DFT results

- orthorhombic Er₃Ru₂Ge₂Si [Cmcm]: r2SCAN meta-GGA E_f -0.85 eV per atom